According to PBEsol, CoSi in Immm (+3.38% shear strain between [010] and [001]) has an electronic DOS in a window of about ±0.2 eV centered on the Fermi energy of 0.568 states/eV per atom, an average Fermi velocity of 2.869 10⁵ m/s, a strain energy Es of 5.730 meV/atom and a shear stress of 4.762 GPa.
According to PBEsol, S2 Te1 Zn3 in No. 186 has an E_form of -0.62 eV atom⁻¹.
At the PBEsol level, La2BiSb2 in Immm shows an E_form of -0.96 eV atom⁻¹.
According to HSE06, Ba1 Cd1 Ga1 Pd1 in No. 160 has a C13 of 26.84 GPa, a C33 of 55.97 GPa, a C44 of 13.47 GPa, a VRH Poisson's ratio of 0.325, a longitudinal sound velocity vl (polycrystalline) of 3.229 km/s and a transverse wave speed cT in a polycrystalline solid of 1.645 km/s.